ωB97X-D3(BJ) run on gaseous Mo(NH2)4⁻, doublet, anion of: tetraamidomolybdenum (remark: a ground state's spin is unsure) finished: Mo-N distance (center to ligand) = 2.019 Å, smallest N-Mo-N angle = 91 degrees, largest N-Mo-N angle = 167 degrees